Simulation summary

r2SCAN meta-GGA run on Ba₂Sr₆PdAu (Fm3̄m) finished: R at λ = 450 nm = 42 %, R at λ = 550 nm = 64 %, R at λ = 633 nm = 58 %, R at λ = 650 nm = 59 %
r2SCAN+rVV10 run on Ag2AsPS4 (P1) finished: electron band mass = 0.96 m_0
r2SCAN meta-GGA run on TiNbInC (P6̄m2) finished: real part of the relative permittivity at 633 nm = 7.5, imaginary permittivity ε″ at 633 nm = 17
r2SCAN+rVV10 run on CsScGeCl₆ (P312) finished: bulk modulus under hydrostatic loading = 16.7 GPa
r2SCAN+rVV10 run on C₄H₂N₂O₄ (P2₁2₁2₁) finished: mean Bader atomic volume of carbon = 4.9 Å3, mean Bader atomic volume of hydrogen = 2.7 Å3, mean Bader atomic volume of oxygen = 15.9 Å3, mean Bader atomic volume of nitrogen = 12.8 Å3
r2SCAN meta-GGA run on Cu₂AuGe (Pnma) finished: hyperbolic bandwidth = 0.00 eV, mean ε2 over 800–2500 nm (interband only, no Drude term) = 53
HSE06 hybrid DFT run on C₇H₅BrO₂ (P2₁/c) finished: computed VBM–CBM gap = 3.2 eV
r2SCAN meta-GGA run on ZrNi₁₂B₆ (R3̄m) finished: stiffness matrix element C11 = 360 GPa, stiffness matrix element C12 = 186 GPa, stiffness matrix element C13 = 163 GPa, stiffness matrix element C33 = 365 GPa, stiffness matrix element C44 = 110 GPa, stiffness matrix element C14 = -31.9 GPa
r2SCAN+rVV10 run on Ba₂MnZrTe₅ (Cmc2₁) finished: absolute local spin moment on Mn including SOC = 4.23 Bohr magnetons
r2SCAN meta-GGA run on Cu2CdGeTeS3 (Cm) finished: shear modulus of elasticity = 26.9 GPa, elastic modulus (E) = 71.5 GPa, Poisson's ratio = 0.33, mass density = 5.11 g/cm³, bulk modulus under hydrostatic loading = 68.4 GPa, universal anisotropy index A^U = 0.90
r2SCAN meta-GGA run on TaPt₆Zn (P4/mmm) finished: absolute value of eQV_zz/h at the zinc nucleus = 3.14 MHz, highest Zn NQR frequency = 0.943 MHz
r2SCAN meta-GGA run on ScZrIrPt (F4̄3m) finished: computed VBM–CBM gap = 0.0 eV
r2SCAN meta-GGA run on AuAsP2O8 (C2/m) finished: E_form = -1.6 eV per atom
r2SCAN meta-GGA run on Mn₂PdCuN (P4/mmm) finished: computed VBM–CBM gap = 0.0 eV
r2SCAN meta-GGA run on CoPd2Pt (P4/mmm) finished: unscreened Drude plasma energy = 6.64 eV, smallest eigenvalue of the unscreened plasma frequency tensor = 5.40 eV, energy of the lowest plasmon mode = 23.75 eV, −ε_1/ε_2 at 633 nm = 0.75, α_s (opaque sample) = 26 %, visible transmittance T_vis at a film thickness of 10 nm = 20 %
r2SCAN meta-GGA run on ThCo₂Ge₂ (I4/mmm) finished: Im ε_inter at ħω = 0.5 eV = 32, Im ε_inter at ħω = 0.75 eV = 17, Im ε_inter at ħω = 1 eV = 12, Im ε_inter at ħω = 1.25 eV = 14, Im ε_inter at ħω = 1.5 eV = 12, Im ε_inter at ħω = 2 eV = 13
HSE06 hybrid DFT run on Rb₃CrF₇ (P4/mbm) finished: magnitude of the largest Cr magnetic moment within atomic spheres = 1.63 Bohr magnetons
r2SCAN meta-GGA run on CrRh5Zn2 (I4/mmm) finished: ρ × λ (worst axis) = 13.0 ×10⁻¹⁶ Ω m², current spin polarisation P = 30 %
r2SCAN+rVV10 run on AgSeCl4 (C2/c) finished: valence-band density-of-states effective mass = 3.5 m_0, effective density of states in the valence band at room temperature = 1.6e+20 cm⁻³, spacing between the uppermost valence band and the next one of like spin = 0.52 eV
r2SCAN+rVV10 run on CaBi₃ (P1̄) finished: Bi–Bi nearest-neighbor distance = 3.01 Å, first-neighbor distance r(Ca–Bi) = 3.34 Å
r2SCAN+rVV10 run on C₁₆H₁₂MnN₈ (C2/c) finished: molecular-field ordering temperature = 9.6 K, θ_CW = -9.6 K, width of the magnon spectrum = 0.99 meV, maximum magnon velocity = 1.1 km s⁻¹
r2SCAN meta-GGA run on Li₈Nb₂O₉ (P1̄) finished: stiffness matrix element C11 = 213 GPa, stiffness matrix element C12 = 58.2 GPa, stiffness matrix element C13 = 38.3 GPa, stiffness matrix element C22 = 213 GPa, stiffness matrix element C23 = 69.2 GPa, stiffness matrix element C33 = 200 GPa
HSE06 hybrid DFT run on Pd₂InSb (P2₁/c) finished: computed VBM–CBM gap = 0.0 eV
r2SCAN+rVV10 run on Y₈AuGe₃Te₄ (R3̄m) finished: DOS at the Fermi level = 0.46 per eV per atom